First-principles data

an adlayer of cod on Si-terminated IrSi(011) (axes b < a < c), 1.57 nm² cell, cod: 1,5-cyclooctadiene; optB88-vdW//rev-vdW-DF2 (remark: not checked against measurements; at best metastable in rev-vdW-DF2; a forced packing, past saturation); E_ads per adsorbate at 5.1 nm⁻² (average, negative = bound) 1.61 eV
adsorbed NH₃ on the (321) surface of molybdenum, lateral cell area: 1.11 nm²; RPBE//rev-vdW-DF2 (remark: at best metastable in rev-vdW-DF2); E_ads per adsorbate at 9.0 nm⁻² (average, negative = bound) -0.10 eV
AlF on IrAl(110) with mixed Al/Ir termination, lateral cell area: 1.02 nm²; RPBE//rev-vdW-DF2 (remark: not checked against measurements); E_ads per adsorbate at 1.0 nm⁻² (average, negative = bound) -2.90 eV; E_ads per adsorbate at 3.9 nm⁻² (average, negative = bound) -2.83 eV; E_ads per adsorbate at 5.9 nm⁻² (average, negative = bound) -2.72 eV; E_ads per adsorbate at 7.8 nm⁻² (average, negative = bound) -2.58 eV; E_ads per adsorbate at 9.8 nm⁻² (average, negative = bound) -2.45 eV; E_ads per adsorbate at 10.8 nm⁻² (average, negative = bound) -2.30 eV
adlayer of chd on Rh(111), 1.57 nm² cell, chd: 1,3-cyclohexadiene; optB88-vdW//rev-vdW-DF2 (remark: not checked against measurements; at best metastable in rev-vdW-DF2; a forced packing, past saturation); E_ads per adsorbate at 4.5 nm⁻² (average, negative = bound) -0.65 eV
CO on CoSi₂(110) with mixed Co/Si termination, lateral cell area: 1.21 nm²; rev-vdW-DF2 (remark: not checked against measurements; the surface itself rearranges; a forced packing, past saturation); E_ads per adsorbate at 13.2 nm⁻² (average, negative = bound) -0.77 eV
Mo/Si-terminated tetragonal MoSi₂(110) surface with an adsorbed NO layer, lateral cell area: 1.25 nm²; optB88-vdW//rev-vdW-DF2 (remark: not checked against measurements; the surface itself rearranges); E_ads per adsorbate at 12.0 nm⁻² (average, negative = bound) -1.72 eV
adsorbed NO on the (111) surface of nickel, lateral cell area: 0.85 nm²; r2SCAN+rVV10//rev-vdW-DF2 (remark: not checked against measurements; lies above a mixture of thinner and denser layers in rev-vdW-DF2); E_ads per adsorbate at 10.6 nm⁻² (average, negative = bound) -2.44 eV
an adlayer of CO on Sc/Si-terminated ScSi(010) (axes c < a < b), 1.16 nm² cell; optB88-vdW//rev-vdW-DF2 (remark: not checked against measurements; the surface itself rearranges; at best metastable in rev-vdW-DF2; the program warned about an electronic state; may be far too high, as forms that rebuild the surface were set aside); E_ads per adsorbate at 14.6 nm⁻² (average, negative = bound) -0.89 eV